HSE06 predicts that BaDy2S4 (space group I41/amd) has a total (electronic + ionic) dielectric constant of 16.5.
HSEsol predicts that Al1 As2 Na3 (space group Ibam) has a total (electronic + ionic) dielectric constant of 16.0.
r2SCANh gives Al1 Sb1 Te1 Zn1 (space group Pmn21) a total (electronic + ionic) dielectric constant of 10.7.
r2SCANh predicts that B2 Ca1 Hf1 O6 (space group R-3) has a total (electronic + ionic) dielectric constant of 10.3.
r2SCAN0 gives F5 Ga1 Mg1 (space group C2221) a total (electronic + ionic) dielectric constant of 5.9.
r2SCAN predicts that Cu2 Ge1 Mg1 Te4 (space group I-42m) has a total (electronic + ionic) dielectric constant of 14.2.
r2SCANh predicts that Ba1 Ge1 Mg3 N4 (space group Cm) has a total (electronic + ionic) dielectric constant of 15.2.
r2SCANh gives antifluorite sodium oxide a total (electronic + ionic) dielectric constant of 6.3. In experiments on Na2O (Fm-3m), the static permittivity is 15 (at 450 MHz).
r2SCAN predicts that Ba1 O3 Zn2 (space group Cmc21) has a total (electronic + ionic) dielectric constant of 12.9.
r2SCANh gives kuksite (Pb3Zn3(TeO6)(PO4)2) a total (electronic + ionic) dielectric constant of 19.8.
PBE0 gives KZrSnF7 (space group Pmna) a total (electronic + ionic) dielectric constant of 13.9.
r2SCANh gives cubic perovskite LAO a total (electronic + ionic) dielectric constant of 30.9. In experiments on LaAlO3 (rhombohedral perovskite, R-3c), the static permittivity is 24 (approximate value).